crystal, symmetry, system, theory, result
trigonal Sr3Hf2SnO9, No. 164, under biaxial strain of +0.8% in the (0001) plane, PET-OMAD-S (machine-learned potential), "energy relative to the unstrained cell 1.575 meV/atom; mean in-plane stress, positive in tension 2.304 GPa"
SnSi5Ge6, Pmm2, -1.5% uniaxial strain along [100], PBEsol, "energy relative to the unstrained cell 2.205 meV/atom; uniaxial stress, positive in tension -2.078 GPa"
SnMgS2, P4mm, at 2 GPa, HSE06@PBE, calculated smallest direct gap 1.541 eV
rhombohedral ordered Na0.5Li0.5TaO3, No. 155, +4.5% uniaxial deformation along [1-100], PBE, lattice constant a 5.582 Å; lattice constant c 13.57 Å; density 6.790 g/cm³; mean distance to the nearest neighbour 2.020 Å; shortest distance from O to its first shell of neighbours 1.953 Å; longest distance from O to its first shell of neighbours 2.372 Å